DFT results

A Si atom (bonded to 3 N at 1.67 to 1.74 Å and 1 O at 1.87 Å; 1.9 Å from the defect's centre; 2.1 Å into the amorphous Si2N2O from the interface) at an N vacancy (charge +1; 2.7 Å into the amorphous Si2N2O from the interface) in a stack of Si2N2O layer on the (001) surface of silicon was studied in HSE06 (remark: one small model of the interface; atoms move off their sites), where its intrinsic-atomic-orbital (IAO) charge of Si (ground state) equals 1.53 e.

A Si atom (bonded to 1 O at 1.72 Å, 1 H at 1.73 Å and 3 Si at 2.32 to 2.36 Å; bonded to the added H; 1.2 Å into the Si from the interface) at interstitial H (charge -1; 2.6 Å into the Si from the interface) in a stack of SiO2 on Si(110) was studied in HSE06 (remark: one small model of the interface), where its intrinsic-atomic-orbital (IAO) charge of Si (ground state) equals 0.42 e.

Within HSE06, a Si atom (bonded to 4 O at 1.60 to 1.64 Å; 2.8 Å from the defect's centre; 3.6 Å into the amorphous SiO2 from the interface) at an O vacancy (charge 0; 2.9 Å into the amorphous SiO2 from the interface) in a stack of amorphous SiO2 on amorphous InGaZnO4 (model 2) (remark: one small model of the interface; includes a wider rearrangement of the stack; atoms move off their sites; the carrier is trapped on other atoms nearby) is found to have an intrinsic-atomic-orbital (IAO) charge of Si (ground state) of 1.84 e.

A Si atom (bonded to 3 O at 1.65 to 1.66 Å and 1 Si at 2.42 Å; 1.4 Å from the defect's centre; 5.2 Å into the amorphous SiO2 from the interface) at an O vacancy (charge 0; 6.2 Å into the amorphous SiO2 from the interface) in a stack of monoclinic HfO2(001)/amorphous SiO2 stack was studied in HSE06 (remark: one small model of the interface), where its intrinsic-atomic-orbital (IAO) charge of Si (ground state) equals 1.38 e.